Computed values

PET-MAD-S 1.6 (machine-learned potential) gives AuS<sub>2</sub>ScSeSn [#63] a softest optical mode frequency at q = 0 (negative if unstable) of -47.95 1/cm. PET-MAD-S 1.6+D3(BJ) (machine-learned potential) gives Po3Bi2 [R-3m] a softest optical mode frequency at q = 0 (negative if unstable) of 32.90 1/cm. rVV10 gives MgSn3O4 [C2/m] a softest optical mode frequency at q = 0 (negative if unstable) of 61.25 1/cm. MACE-MPA-0 (machine-learned potential) gives In<sub>3</sub>La<sub>2</sub>Rh<sub>2</sub> [#12] a softest optical mode frequency at q = 0 (negative if unstable) of 58.47 1/cm.